DFT results

Within r²SCAN, LuZr₂N₃ in P-3m1 is found to have an enthalpy of formation of -2.00 eV atom⁻¹.
A (013) slab of Rb₂WO₄ in Pnma was studied in r²SCAN, where its ionization potential equals 6.47 eV.
Within r2SCAN+rVV10, Y5Te8 in C2/m is found to have a mean atomic volume of 35.7 Å3/atom.
Within r2SCAN+rVV10, Ag₆MgS₄ in P4₂/nmc is found to have a theoretical density of 5.86 g/cc, an energy relative to competing phases of 61 meV atom⁻¹ and a cohesive energy Ec of 3.35 eV atom⁻¹.